AgAlTe2 in I-42d by r²SCAN+rVV10 and r²SCAN -> k²_max (thickness-shear mode) 0.9 %, maximum e31,f of a clamped film 0.13 C m⁻², largest energy harvesting figure of merit e31,f²/ε 0.2 GPa
FeB4 in Pnnm by r²SCAN -> Fe root mean square displacement (1D RMSD) at 298 K 0.050 Å, B root mean square displacement (1D RMSD) at 298 K 0.062 Å
Ag2BeGeSe4 in I-4, No. 82 by r²SCAN -> powder SHG coefficient 68.7 pm/V, maximum SHG coefficient d for parallel pump and harmonic polarizations 93.9 pm/V, Miller coefficient 0.197 pm/V
BaAg2O4 in I41/a, at 600 K by r²SCAN -> cubic anharmonic force as a percentage of the harmonic force at classical thermal displacements 23, 4ph percentage of the scattering rate of heat-carrying modes 9, percentage contribution of tunneling to thermal conductivity 8
GeAsS in Pnna, holes by HSE06 + SOC -> Seebeck coefficient S at T = 600 K and doping concentration 1e+18 cm⁻³ 717 uV/K, Seebeck coefficient S at T = 600 K and doping concentration 1e+19 cm⁻³ 520 uV/K, Seebeck coefficient S at T = 600 K and doping concentration 1e+20 cm⁻³ 326 uV/K, Seebeck coefficient S at T = 600 K and doping concentration 1e+21 cm⁻³ 148 uV/K
Ca5Cu2Ga in I4/mcm, No. 140 by r²SCAN -> maximum phonon energy 25 meV
LiInMo3O8 in P3m1, at 300 K by r²SCAN+U -> a-axis lattice thermal conductivity of a single 100 nm grain 10 W m⁻¹ K⁻¹, phonon thermal conductivity in the b direction inside one 100 nm grain 10 W m⁻¹ K⁻¹, grain-interior phonon thermal conductivity parallel to c at 100 nm grain size 5.1 W m⁻¹ K⁻¹
Suzuki-type Cl8CoLi6 by r²SCAN+U -> magnetic moment per atom 0.00 μB/atom